First-principles data

[HISS] N_O defect near the Al2O3-on-GaN(0001) interface, interface 2 between GaN (N face, (000-1)) and amorphous Al2O3, 1.1 Å into the Al2O3, 3 Al nearest neighbours (remark: one site in one model; shallow levels aren't counted): energetically favoured charge state with EF at the top of the GaN valence band = 1 e, most stable defect charge when the Fermi energy is at the bottom of the GaN conduction band = -1 e
[hybrid DFT (HSE06)] V_O + N near the SiO2/GaN(1-100) interface, 0.7 Å deep in a-SiO2, measured from interface 1 (remark: one site in one model; shallow levels aren't counted; the defect moves or rebonds away from this site; includes a wider rearrangement of the stack): energetically favoured charge state with EF at the top of the GaN valence band = 2 e, most stable defect charge when the Fermi energy is at the bottom of the GaN conduction band = -1 e
[HISS] oxygen vacancy near the Al2SiO5/GaN(0001) interface, interface 2, GaN (000-1) (N face)/amorphous Al2SiO5, d = 1.1 Å into the Al2SiO5 (remark: one site in one model; shallow levels aren't counted; a lower structure may be missing): energetically favoured charge state with EF at the top of the GaN valence band = 2 e, most stable defect charge when the Fermi energy is at the bottom of the GaN conduction band = 0.00 e
[hybrid DFT (HSE06)] Si dangling bond with N_3 back-bonding and an added F, near the Si3N4/GaN interface on the polar faces, interface 2, GaN (000-1) (N face)/amorphous Si3N4, d = 1.0 Å into the Si3N4 (remark: one site in one model; shallow levels aren't counted; a lower structure may be missing; the carrier is trapped on other atoms nearby): energetically favoured charge state with EF at the top of the GaN valence band = 2 e, most stable defect charge when the Fermi energy is at the bottom of the GaN conduction band = 0.00 e